Calculated properties

When an O atom occupying a C lattice site in 4H-silicon carbide (4H phase, 1×10²⁰ cm⁻³ defects on C h sites, charge state +2, without free-carrier scattering, orientationally averaged) is calculated with r²SCAN + T-matrix and Boltzmann transport (remark: this method missed its lab check on dopants that give free carriers; the defect's scattering is probably a little low), the lattice thermal conductivity κL at 300 K including only the force-constant perturbation of the defect is 234 W/m·K.
We ran PBEsol (partly with r²SCAN force constants) + T-matrix and Boltzmann transport on arsenic vacancies in GaAs (gallium arsenide) (defect charge +1, concentration 1e20 cm⁻³, carrier-phonon scattering not included) (remark: the same calculation in r2SCAN missed its lab check on dopants that give free carriers; the defect's scattering is probably a little low; a lower structure may have been missed; this charge state may not be the stable one) and found that its 300 K lattice thermal conductivity with phonon MFPs boundary-limited to 20 nm is 4.01 W/m·K, its 300 K lattice thermal conductivity with phonon MFPs boundary-limited to 100 nm is 6.22 W/m·K and its 300 K lattice thermal conductivity with phonon MFPs boundary-limited to 1000 nm is 8.96 W/m·K.
When a Ni atom occupying an Al lattice site in AlN (aluminum nitride) (charge state 0, 3 unpaired spins, isotropic average) is calculated with r²SCAN + T-matrix and Boltzmann transport (remark: this method missed its lab check; leaves out scattering by the defect's spin or reorientation), the lattice thermal conductivity κL (300 K, 1e17 defects/cm³) is 344 W/m·K, the κL at 300 K with 1 × 10¹⁸ defects/cm³ is 338 W/m·K, the kL (300 K, defect conc. 1e19 cm⁻³) is 300 W/m·K, the lattice thermal conductivity (LTC) with 1 × 10^20 defects/cm^3 at T = 300 K is 185 W/m·K and the lattice part of the thermal conductivity at 300 K with 1 × 10²¹ defects per cm³ is 74.8 W/m·K.
When a K atom occupying an Al lattice site in corundum (aluminum oxide) (defect charge -2, K in a relaxed off-site position, scattering by free carriers excluded, 1e20 defects per cm³) is calculated with HSE06 (partly with r²SCAN force constants) + T-matrix and Boltzmann transport (remark: the same calculation in r2SCAN missed its lab check on dopants that give free carriers; the defect's scattering is probably a little low), the in-plane (⊥ c) lattice thermal conductivity at 300 K is 28.0 W/m·K and the lattice contribution to the thermal conductivity in the c direction at 300 K is 28.7 W/m·K.
When an interstitial H atom in ZnInGaO4 (indium gallium zinc oxide) in R3m, No. 160 (modeled as ordered, q = +1 defects at 1E20/cm³, no phonon scattering by electrons or holes) is calculated with PBEsol (partly with r²SCAN force constants) + T-matrix and Boltzmann transport (remark: the same calculation in r2SCAN missed its lab check on dopants that give free carriers; the defect's scattering is probably a little low; the real, disordered material conducts heat much less well; rough, as an atom is too loosely held to be harmonic), the in-plane (⊥ c) lattice thermal conductivity at 300 K is 18.3 W/m·K and the lattice contribution to the thermal conductivity in the c direction at 300 K is 13.8 W/m·K.
When Cl on C's site in C in Fd-3m (charge -1, 2 unpaired electrons, no free-carrier scattering, 1e20 defects/cm³) is calculated with HSE06 (partly with r²SCAN force constants) + T-matrix and Boltzmann transport (remark: the same calculation in r2SCAN missed its lab check on dopants that give free carriers; leaves out scattering by the defect's spin or reorientation; from a small supercell, whose images affect the defect strongly), the 300 K lattice thermal conductivity with phonon MFPs boundary-limited to 20 nm is 59.8 W/m·K, the 300 K lattice thermal conductivity with phonon MFPs boundary-limited to 100 nm is 147 W/m·K and the 300 K lattice thermal conductivity with phonon MFPs boundary-limited to 1000 nm is 277 W/m·K.
We ran PBEsol (partly with r²SCAN force constants) + T-matrix and Boltzmann transport on a Ca atom occupying a Si lattice site in zinc-blende Ge0.5Si0.5 (ordered cell, q = 0, Ca relaxed off-site, n_def = 1e20 cm⁻³) (remark: the same calculation in r2SCAN missed its lab check; rough, as its electronic state depends on the k-points; the real, disordered material conducts heat much less well; rough, as an atom is too loosely held to be harmonic; rough, as it relaxed to another structure than r2SCAN's; that move may be an artifact of one k-point; rough, as its distortion may be an artifact of one k-point; sensitive to a small gap between the defect's levels) and found that its 300 K lattice thermal conductivity with phonon MFPs boundary-limited to 20 nm is 5.48 W/m·K, its 300 K lattice thermal conductivity with phonon MFPs boundary-limited to 100 nm is 8.84 W/m·K and its 300 K lattice thermal conductivity with phonon MFPs boundary-limited to 1000 nm is 11.9 W/m·K.
When a Co atom occupying a Ga lattice site in GaN (gallium nitride) (q = -1, S = 3/2, without phonon–carrier scattering, n_def = 1×10²⁰ cm⁻³) is calculated with HSE06 (partly with r²SCAN force constants) + T-matrix and Boltzmann transport (remark: the same calculation in r2SCAN missed its lab check on dopants that give free carriers; the defect's scattering is probably a little low; leaves out scattering by the defect's spin or reorientation), the in-plane (⊥ c) lattice thermal conductivity at 300 K is 199 W/m·K and the lattice contribution to the thermal conductivity in the c direction at 300 K is 194 W/m·K.
When a Li atom occupying a Sn lattice site in rutile tin dioxide (-3 charge state, 1 × 10²⁰ defects per cm³, excluding scattering by free carriers, isotropic average) is calculated with r²SCAN + T-matrix and Boltzmann transport (remark: this method missed its lab check on dopants that give free carriers; the defect's scattering is probably a little low), the lattice thermal conductivity κL at 300 K including only the force-constant perturbation of the defect is 26.7 W/m·K.
We ran PBEsol (partly with r²SCAN force constants) + T-matrix and Boltzmann transport on a C atom occupying a B lattice site in zinc-blende boron nitride (charge state +1, free-carrier scattering neglected) (remark: the same calculation in r2SCAN missed its lab check on dopants that give free carriers; the defect's scattering is probably a little low) and found that its lattice thermal conductivity κL (300 K, 1e17 defects/cm³) is 869 W/m·K, its κL at 300 K with 1 × 10¹⁸ defects/cm³ is 868 W/m·K, its kL (300 K, defect conc. 1e19 cm⁻³) is 863 W/m·K, its lattice thermal conductivity (LTC) with 1 × 10^20 defects/cm^3 at T = 300 K is 817 W/m·K and its lattice part of the thermal conductivity at 300 K with 1 × 10²¹ defects per cm³ is 602 W/m·K.
We ran HSE06 (partly with r²SCAN force constants) + T-matrix and Boltzmann transport on a N atom occupying a Sb lattice site in AlSb (aluminum antimonide) (neutral charge state, defect density 1×10²⁰ cm⁻³) (remark: the same calculation in r2SCAN missed its lab check) and found that its lattice thermal conductivity at 300 K with defect scattering from the mass difference only is 34.1 W/m·K and its lattice thermal conductivity κL at 300 K including only the force-constant perturbation of the defect is 32.7 W/m·K.
We ran HSE06 (partly with r²SCAN force constants) + T-matrix and Boltzmann transport on an interstitial Li atom in corundum-type gallium(III) oxide (+1 charge state, 1 × 10²⁰ defects per cm³, excluding scattering by free carriers, isotropic average) (remark: the same calculation in r2SCAN missed its lab check on dopants that give free carriers; the defect's scattering is probably a little low) and found that its 300 K lattice thermal conductivity with phonon MFPs boundary-limited to 20 nm is 5.36 W/m·K, its 300 K lattice thermal conductivity with phonon MFPs boundary-limited to 100 nm is 8.07 W/m·K and its 300 K lattice thermal conductivity with phonon MFPs boundary-limited to 1000 nm is 11.7 W/m·K.
We ran HSE06 (partly with r²SCAN force constants) + T-matrix and Boltzmann transport on As on B's site in zinc-blende BP in F-43m (charge +2, no free-carrier scattering, 1e20 defects/cm³) (remark: the same calculation in r2SCAN missed its lab check on dopants that give free carriers; from a small supercell, whose images affect the defect strongly) and found that its 300 K lattice thermal conductivity with phonon MFPs boundary-limited to 20 nm is 27.7 W/m·K, its 300 K lattice thermal conductivity with phonon MFPs boundary-limited to 100 nm is 61.7 W/m·K and its 300 K lattice thermal conductivity with phonon MFPs boundary-limited to 1000 nm is 104 W/m·K.
When a substitutional Co impurity in Si (silicon) (charge state -1, free-carrier scattering neglected) is calculated with r²SCAN + T-matrix and Boltzmann transport (remark: this method missed its lab check on dopants that give free carriers; rough, as its electronic state depends on the k-points; its structure depends on the supercell's size), the lattice thermal conductivity κL (300 K, 1e17 defects/cm³) is 163 W/m·K, the κL at 300 K with 1 × 10¹⁸ defects/cm³ is 154 W/m·K, the kL (300 K, defect conc. 1e19 cm⁻³) is 118 W/m·K and the lattice thermal conductivity (LTC) with 1 × 10^20 defects/cm^3 at T = 300 K is 55.9 W/m·K.